Task: estimate the WC result for tetragonal MgZnSe2 [P-4m2, No. 115].
Answer: calculated band gap 1.7 eV

Task: estimate the HSE12 result for Ag2HgSiTe4 [I-42m].
Answer: volume 32 Å^3/atom

Task: estimate the HSE06 hybrid DFT result for trigonal Cu2TeF6 [P-31m, No. 162] (remark: without LO-TO splitting).
Answer: highest phonon wavenumber at q = 0 (without LO–TO splitting) 482 cm-1

Q: What does DFT (PBEsol) give for hexagonal LuPt2Al3 [P6/mmm, No. 191]?
A: The wavenumber of the lowest-lying optical phonon at the Brillouin zone centre (negative if imaginary) is 68.84 cm-1, the basal-plane resistivity due to electron-phonon scattering at 300 K is 38.27 uOhm cm, the phonon contribution to the c-axis resistivity at 300 K is 16.26 uOhm cm, the dimensionless electron–phonon coupling λel-ph is 0.828 and the electronic mean free path ℓ at 300 K is 7.380 nm.

Task: estimate the DFT-LDA result for tetragonal TiPd4 [I4/m, No. 87].
Answer: N(E) within ~0.2 eV of EF 1.020 states/eV per atom

Q: What does DFT (PBEsol) give for tetragonal AgHg2AlSe4 [I-42m, No. 121] (remark: without LO-TO splitting)?
A: The highest phonon wavenumber at q = 0 (without LO–TO splitting) is 335 cm-1.

Q: What does r2SCAN meta-GGA give for trigonal SrPbWO6 [P312, No. 149]?
A: The density is 6.990 g/cm3, the ⟨dNN⟩ is 2.027 angstrom, the lattice constant a is 5.490 angstrom, the lattice parameter c is 5.230 angstrom and the W-site bond length averaged over the 6 nearest neighbours is 1.930 angstrom.

Q: What does SevenNet-l3i5 (machine-learned potential) give for monoclinic NiAg3In2 [P2/m, No. 10]?
A: The GH is 15.16 GPa, the isotropic Young's modulus in the Voigt–Reuss–Hill (VRH) scheme is 43.11 GPa, the ν_VRH is 0.422, the vL (polycrystal) is 3.478 km s⁻¹, the aggregate shear-wave velocity VS is 1.277 km s⁻¹ and the θD^el is 164.0 K.

Task: estimate the MACE-MPA-0 (machine-learned potential) result for SrCaBi3 [C2/c].
Answer: formation energy from the elements -0.7 eV/atom

Q: What does WC give for trigonal PdInSb [P3m1, No. 156]?
A: The N(E) within ~0.2 eV of EF is 0.444 states/eV per atom and the mean carrier speed at the Fermi energy is 9.079 10⁵ m/s.

Q: What does r2SCAN meta-GGA give for Cu3ZnGa2 [P4/mmm]?
A: The formation energy from the elements is 0.0 eV/atom.

Task: estimate the DFT-LDA result for tetragonal PtNi2Ge3 [P4/mmm, No. 123] (remark: without LO-TO splitting).
Answer: highest phonon wavenumber at q = 0 (without LO–TO splitting) 203 cm-1

Q: What does HSE06 hybrid DFT give for monoclinic CsRbK2Br4 [P2/m, No. 10]?
A: The incompressibility is 13 GPa.

Q: What does MS0 give for monoclinic Sn2CSi [C2, No. 5]?
A: The formation energy from the elements is 0.6 eV/atom.

Q: What does r²SCAN+SOC give for Ta3Mg [P4/mmm]?
A: The volume is 19 Å^3/atom.

Task: estimate the r2SCAN meta-GGA result for CaV2O6 [C2/m] (-1% uniaxial strain along [001]).
Answer: calculated minimum direct band gap 3.221 eV

Q: What does HSE06 hybrid DFT give for tetragonal MgCdHg2Te4 [I-42m, No. 121]?
A: The calculated band gap is 1.1 eV.

Q: What does PET-OMat-S (machine-learned potential) give for SrCaSb4 [P-1] (remark: without LO-TO splitting)?
A: The highest phonon wavenumber at q = 0 (without LO–TO splitting) is 158 cm-1.

Task: estimate the DFT (PBEsol) result for rhombohedral SrPdPt3Ag [R3m, No. 160].
Answer: volume 18 Å^3/atom

Q: What does r²SCAN+D4 give for orthorhombic Ba2Se3 [Cmc2_1, No. 36]?
A: The volume is 33 Å^3/atom.

Q: What does DFT (PBEsol) give for trigonal Mg5Hg3S8 [P3m1, No. 156]?
A: The wavenumber of the lowest-lying optical phonon at the Brillouin zone centre (negative if imaginary) is 17.41 cm-1.

Task: estimate the HSE06 hybrid DFT result for cubic LuAl [Pm-3m, No. 221].
Answer: N(E) within ~0.4 eV of EF 0.362 states/eV per atom and highest zone-center phonon frequency of the computed cell 265.7 cm-1

Q: What does DFT (PBEsol) give for orthorhombic Sr2Cu3O5 [Cmmm, No. 65]?
A: The formation energy from the elements is -1.5 eV/atom.

Task: estimate the HSE06 hybrid DFT result for orthorhombic PbSi7C2Ge6 [Imm2, No. 44] (under uniaxial strain of +1.6% in the [001] direction, other dimensions fixed).
Answer: calculated band gap 0.0 eV